{"compound": "MoN2Ti3", "space_group": "No. 44", "method": "PET-OMat-S (machine-learned potential)", "remark": "without LO-TO splitting", "highest zone-center phonon frequency [cm-1]": 633}
{"compound": "AlCoNiTi", "space_group": "No. 99", "method": "PET-OMat-S (machine-learned potential)", "remark": "without LO-TO splitting", "highest zone-center phonon frequency [cm-1]": 363}
{"compound": "NbSbSe4", "space_group": "No. 10", "method": "PBE+D3(BJ)", "remark": "without LO-TO splitting", "highest zone-center phonon frequency [cm-1]": 245}
{"compound": "AuCuSn8", "space_group": "No. 21", "method": "PET-MAD-S 1.6 (machine-learned potential)", "remark": "without LO-TO splitting", "highest zone-center phonon frequency [cm-1]": 152}